Calculated properties

| Crystal | Symmetry | Case | Theory | Result |
|---|---|---|---|---|
| In<sub>3</sub>Ga<sub>2</sub>PAs<sub>4</sub> | Cm | (010) surface, 8.3 Å film | hybrid DFT (HSE06) | ionization potential 5.41 eV |
| Ba2Se3 | P-1 | (001) surface, 19.5 Å film | hybrid DFT (HSE06) | calculated smallest direct gap 2.567 eV |
| RbMgCrBr6 | - | (11-20) film, about 10 Å thick, with Cl for the outermost Br | DFT (PBEsol) | largest spin moment on one atom 2.863 μB |
| Y<sub>2</sub>FeAl<sub>4</sub>Ge<sub>2</sub> | I4/mmm | neutral germanium antisite on the aluminum site (Ge<sub>Al</sub>), 36-atom cell | DFT (r2SCAN) | mean outward shift of the defect site's first shell of neighbours 0.008 Å; largest shift of a host atom 0.062 Å |